Simulation summary

At the r2SCAN+rVV10 level, Sb_4 cluster on the bare buckled-dimer Ge(100) surface in its p(2×2) cell (most stable 3D or vertical isomer) shows a shortest Sb-Sb bond length in the cluster of 2.84 Å, a shortest interatomic distance to Ge in the surface of 2.64 Å, a cluster charge by Bader (QTAIM) partitioning of 0.13 e, a Hirshfeld-partitioned net spin moment on the supported cluster of 0.0 μB and a cluster–support adhesion energy, E_adh (gas-phase cluster fixed in the adsorbed geometry as reference, positive for binding) of 6.04 eV.